Computed values

r²SCAN run on Nb2CrMn [P4/mmm], neutral vacant chromium site, 32-atom cell, from the pure elements finished: defect formation energy = 1.5 eV
HSE run on SrCa2YPt [P4/mmm], neutral interstitial yttrium, 30-atom cell (remark: doubtful: the cell, or its vacuum, may be too small for this result) finished: density of states within about 0.4 eV of the Fermi level = 0.818 states/eV per atom